DFT results

hydrogen interstitial (H_i) in amorphous In-Hf oxide with In:Hf = 5:1, mean value over samples | HSE06 (relaxed in HSE06) (remark: a learned potential made the glass; not checked against measurements; the RPA puts such levels lower in energy) | depth of the (+1/-1) level below the conduction band edge with each charge state at its most stable site and only the hydride counted at -1 -0.93 eV
oxygen interstitial (O_i) in amorphous Ga-Zn oxide with Ga:Zn = 1:2, site hosting a peroxide anion at net defect charge 0, cation–O distances 1.86 Å (Ga) and 2.09 Å (Zn) for one atom, 1.91 and 2.12 Å (both Zn) for the other | r2SCAN meta-GGA (remark: a learned potential made the glass; not checked against measurements, and a related check on crystals missed; a single hole may be bound too weakly; one site in one model; includes a lasting rearrangement of the glass; a lower form of another sort isn't counted) | E_CBM - E(0/−1) 1.00 eV | E_CBM - E(−1/−2) 1.35 eV | E(0/−1) - E_VBM 0.56 eV | E(−1/−2) - E_VBM 0.20 eV